Crystal, Case, Method, Remark, Result
CH3NC(CH3)NCH2/Ru(10-11) adsorption system, -, optB88-vdW//rev-vdW-DF2, the same calculation in rev-vdW-DF2 missed its lab check, "E_ads (negative if bound) -3.68 eV; reaction energy to form it from the gases CH4, NH3 and H2 2.35 eV"
Rh(acac)(CO)2 adsorbed on Rh(111) precovered with 5.7 NH per nm², "1.57 nm² cell, acac: acetylacetonate", rev-vdW-DF2, this method missed its lab check on clean surfaces, E_ads (negative if bound) -2.42 eV; ΔE_ads relative to the clean surface (positive = weaker adsorption) 0.85 eV